gas-phase dissociation Ta(tBu)F4 → Ta(tBu)F3 + F / r2SCAN-D4//ωB97X-D3(BJ) (remark: not checked against measurements) / D_0: 6.17 eV
the gas-phase dissociation Rh(hfac)(C2H4)2 → Rh(hfac)(C2H4) + C2H4, hfac: hexafluoroacetylacetonato / r2SCAN-D4//ωB97X-D3(BJ) (remark: not checked against measurements) / D_0: 1.96 eV